Simulation summary

polar orthorhombic (Pca21) ZrO$_{2}$ with Ti on 12.5% of the cation sites, stress-free, one quasi-random Zr28Ti4O64 cell
functional: DFT (PBEsol)
average clamped static dielectric constant: 32.0
long-axis (a) static dielectric constant, strain-clamped: 25.6
κ along b (static, fixed strain): 35.2
clamped static relative permittivity along the polar axis c: 35.3

β-Si3N4(0001) with 6.0 NH2 and 6.0 NH per nm², then modified (added HCl: 2.7 per nm²), recoil ejection of NH4 from the surface, kick along the outward normal to the group NH4 as a whole, which has no covalent bonds to the surface and whose N lies 1.01 Å below the highest atom, 1.50 nm² cell at 0 K
functional: r2SCAN meta-GGA
remark: not checked against measurements; it's an ion on the surface but leaves neutral, so this includes moving an electron
E$_{removal}$ (neutral NH$_{4}$ to infinite separation, unrelaxed): 5.71 eV

aqueous-phase [Co(C$_{2}$H$_{3}$N$_{3}$)(OH)(H$_{2}$O)$_{4}$]2+, octahedral, singlet, ligand bound by 1 ring N, protonated at ring N; ligand, in any protonation state: 1,2,4-triazole
functional: ωB97M-V/SMD//B3LYP-D4 with no outer waters
Wiberg bond index between Co and the ring N of the ligand: 0.44
Co–hydroxido Wiberg BO: 0.61
lowest Co–OH2 Wiberg bond index: 0.24
greatest Co–O$_{w}$ Wiberg index among the water ligands: 0.36

NiAl(110) (clean surface), surface Ni atom (bonded to 6 Al and 4 Ni, and to I of the adsorbate; 0.2 Å below the adsorbate-free surface's top heavy atom; one of 6 alike) beside reacted SiI4 (split into Si (on Al and Ni) and 4 × I (on Al and Ni)), coverage 1.08 per nm²
functional: r²SCAN+rVV10
remark: other products may be lower
length of the shortest nickel–aluminum bond: 2.38 angstrom
maximum Ni–Al bond length: 2.52 angstrom
minimum bond distance r$_{min}$(Ni–Ni): 2.74 angstrom
largest bonded Ni–Ni distance: 2.94 angstrom
substrate–adsorbate bond distance d(Ni–I): 2.60 angstrom

CoCp(CO)2 adsorbed on Ir(111), with a quarter layer of O in fcc hollows (2×2), coverage 0.98 per nm², intact
functional: r²SCAN+rVV10
remark: partly dissociated, with a bond stretched by over 18%; at best metastable, as a reacted form is lower in r2SCAN+rVV10; a bond of the surface opens
shortest bond from adsorbate Co to surface Ir: 2.53 angstrom
shortest bond from adsorbate C to surface Ir: 1.94 angstrom
shortest bond from adsorbate C to surface O: 1.31 angstrom
largest Δd(Co-C) on adsorption: 0.353 angstrom
largest Δd(C-O) on adsorption: 0.052 angstrom
largest-magnitude change in C-C bond length on adsorption (signed): -0.032 angstrom

bare Au(111), ordered monolayer of the phosphonic acid C10H6F17O3P (R-PO(OH)2 → RPO3H* + ½ H2, R = 1H,1H,2H,2H-perfluorodecyl), 3.43 molecules per nm², 1 per cell
functional: r²SCAN+rVV10 on rev-vdW-DF2 geometries
remark: this kind of calculation missed its lab check; such changes were mostly too negative; without the herringbone reconstruction
WF shift vs. uncoated substrate: 1.01 eV

a-InGaZnO$_{4}$ model prepared by cooling at 270 K/ps, Ga atom (bonded to 4 O; 2.34 Å from the defect) at interstitial H (charge -1; as a hydroxyl; nearest metals Ga at 2.3 Å, Ga at 2.8 Å, In at 3.3 Å, In at 3.3 Å and In at 3.6 Å)
functional: LAK on r²SCAN geometries
remark: such values missed their lab check; a learned potential made the glass; metals trap two of the electrons, and in HSE06 such forms are almost never as stable as charge +1
⁷¹Ga NMR quadrupolar coupling parameter C_Q: 14.5 MHz

Er-doped zinc-blende AlN (50% of cations replaced), stress-free, one quasi-random Al24Er24N48 cell
functional: DFT (PBEsol)
remark: not checked against measurements
energy difference from the wurtzite phase, E − E$_{wurtzite}$: 145.4 meV per formula unit

one He atom on free-standing monolayer h-BN with a ten-atom hole (two fused rings) whose 8 rim atoms each carry one H, the relaxed defect's two sides differ, and one is called the upper, in its physisorption well on the upper side
functional: HSE06-D3(BJ) on r²SCAN+rVV10 geometries
theoretical band gap at Γ for a periodic sheet of 94 atoms: 5.62 eV

α-quartz SiO2 (space group P3221), P on O's site, net spin 1 μB at charge +2 and 2 μB at charge +1, in a metastable form at charge +1
functional: r²SCAN + one-dimensional multiphonon theory with HSE06 coupling
remark: it has rearranged away from the named sites; a lower electronic state was found; the carrier changes its orbital on the way; one vibration describes it poorly; from an extrapolated curve; other routes probably dominate; such values missed their lab check badly, and real capture can be far faster
direct NMP electron capture cross section, 300 K, charge state +2: 2.1e-19 cm²

amorphous In-Ga-O with In:Ga = 1:1, O vacancy holding one H (charge 0; as H on metal; the missing O was bonded to 2 In and 1 Ga; nearest metals Ga at 1.8 Å, In at 2.3 Å, In at 2.6 Å, In at 3.7 Å and In at 3.7 Å)
functional: r2SCAN meta-GGA
remark: not checked against measurements; a learned potential made the glass; it may ionize in a larger cell; this form is never the stable one in HSE06
root-mean-square width of the entire electron spin resonance spectrum arising from indium, gallium and hydrogen hyperfine interactions: 750.6 mT
rms width of the whole ESR spectrum from In, Ga and H hyperfine coupling with the dominant nucleus omitted: 26.2 mT
participation ratio P of the spin distribution (~180-atom cell, whole cell = 1): 0.028

amorphous In-Zn-O with In:Zn = 1:3, Zn atom (bonded to 4 O; 2.40 Å from the defect) at an O vacancy (charge 0; the missing O was bonded to 1 In and 3 Zn; nearest metals Zn at 1.7 Å, In at 1.9 Å, Zn at 2.1 Å, Zn at 2.4 Å and Zn at 3.2 Å)
functional: LAK on r²SCAN geometries
remark: such values missed their lab check; a learned potential made the glass; it may ionize in a larger cell; the sign means little, as η is near 1
⁶⁷Zn quadrupolar coupling constant C_Q: -26.3 MHz

the reaction SiHN(C(CH3)(NCH3))(CH3)* → SiN(C(CH3)(NCH3))(CH3)* + H* on Ru(10-11)
functional: harmonic transition-state theory on rev-vdW-DF2
remark: this method missed its lab check on barriers; no saddle, as the path falls straight to the products
log10 k$_{fwd}$ (s⁻¹) at 200 °C: 9.5
log10 k$_{fwd}$ (s⁻¹) at 300 °C: 10.2
log10 k$_{fwd}$ (s⁻¹) at 400 °C: 10.6
log10(k$_{rev}$/s⁻¹) at 300 °C, per site at unit coverages: 5.4

YF$_{3}$ in its bulk form (space group Pnma), etch reaction YF3(s) + 3 HNMe2(g) → Y(NMe2)3(g) + 3 HF(g)
functional: r²SCAN+rVV10
overall reaction energy per atom removed: 9.18 eV

YH(g) + e⁻ → Y(g) + H⁻(g)
functional: r²SCAN-D4//ωB97X-D3(BJ)
remark: not checked against measurements; an atom's spin-orbit lowering may be too small
thermochemical threshold E$_{th}$(0 K): 1.82 eV

the 180° domain wall on (11-20) in wurtzite BN, the armchair inversion boundary
functional: r²SCAN+rVV10
remark: not checked against measurements
domain wall formation energy per unit area: 953.3 mJ/m²
domain-wall migration barrier per unit area: 966.4 mJ/m²
activationless field for motion of the whole domain wall at 0 K: 61 MV/cm
polarization difference across the domain wall: 426.3 μC cm⁻²

Si, $\mathrm{C_{Si}}$–$\mathrm{N_{i}}$ complex, charge 0, spin 1/2, about C1 symmetry, nucleus: Si with 4 Si at 2.36 to 2.44 Å, 5.74 Å from the atom with the most spin
functional: r²SCAN on HSE06 geometries
net spin within the atom's Voronoi cell: 0.048 electrons

bare TiN(100), inhibitor layer of hexamethyldisilazane (bound by SiMe3(NHSiMe3) → Si2C6H18N* + ½ H2), 1.78 nm² cell
functional: r²SCAN+rVV10
remark: this method missed its lab check on layers' densities and losses; its electronic state is in doubt
maximum coverage before sites run out or added molecules gain over 0.5 eV less than the first: 1.7 molecules per nm²

clean Mo(110) surface, tricarbonyl(trimethylenemethane)ruthenium adsorbed on a full inhibitor layer of 3-hexyne (bound by hexyne → C6H9* + ½ H2; 3.3 per nm²), 1.54 nm² cell, gas at 10 Pa
functional: transition-state theory on rev-vdW-DF2//r²SCAN+rVV10
remark: not checked against measurements; with estimated vibrations
log10(equilibrium coverage) of the molecularly adsorbed species at 250 °C, as a fraction of sites and with reactions neglected: -10.4

B-Ta$_{2}$O$_{5}$, $\mathrm{Er_{Ta}}$ defect, in the growth that favours it most, with chemical potentials relative to the elements of -8.82 eV for Er and -8.07 eV for Ta
functional: r²SCAN with HSE06 band edges
remark: the guest's 4f shell is frozen; not checked against measurements
energy of formation for net charge 0 with the electron chemical potential at the VBM: 4.75 eV
energy of formation for net charge -2 with the electron chemical potential at the VBM: 6.77 eV
formation energy ΔE$_{f}$ with the Fermi level at the center of the bandgap: 2.03 eV

GaP, $\mathrm{Y_{Ga}}$ defect, neutral, 1e20 defects/cm³, 300 K, relaxation-time approximation
functional: PBEsol (partly with r²SCAN force constants) + T-matrix and Boltzmann transport
remark: the same calculation in r2SCAN missed its lab check; from a small supercell, whose images affect the defect strongly
frequency up to which the spectral thermal conductivity integrates to 50% of κ$_{lat}$: 1.5 THz
phonon mean free path (MFP) at which cumulative κ reaches 50% of the total: 170 nm

Ta(NH2)Cp adsorbed on N-terminated ε-TaN(10-11)
functional: rev-vdW-DF2
Ta–N bond length in the adsorbate: 2.54 angstrom

amorphous In-Zn-O with In:Zn = 1:5, Zn atom (bonded to 4 O; 3.94 Å from the defect) at an O vacancy holding one H (charge +1; as H on metal; the missing O was bonded to 3 In; nearest metals In at 2.1 Å, In at 2.2 Å, In at 2.9 Å, In at 3.5 Å and Zn at 3.6 Å)
functional: r2SCAN meta-GGA
remark: such values missed their lab check; a learned potential made the glass
⁶⁷Zn quadrupolar coupling constant C_Q: -16.6 MHz
quadrupole asymmetry parameter η: 0.74

gaseous TiPhCl3, name: trichloro(phenyl)titanium
functional: ωB97M-V//ωB97X-D3(BJ)
remark: not checked against measurements
vertical ionization energy: 9.49 eV
adiabatic ionisation energy: 9.12 eV
electron affinity (vertical): 2.14 eV
adiabatic electron affinity: 2.66 eV
first VDE of the corresponding monoanion: 3.04 eV